Simulation summary

Task: estimate the r2SCAN+rVV10 result for Sn2Ge3Se6 [C2, #5] (remark: doubtful: it includes the strain energy of another functional's geometry).
Answer: alloy formation enthalpy from the C2/m parent compounds Sn5Se6 and Ge5Se6 0.580 meV/atom